First-principles data

- lanthanum yttrium carbide (La$_3$YC$_8$) [Immm, orthorhombic]: PBEsol polycrystalline longitudinal elastic wave velocity v$_l$ 5.411 km s⁻¹, isotropic aggregate V$_S$ 2.633 km s⁻¹, θ$_D$^el 351.3 K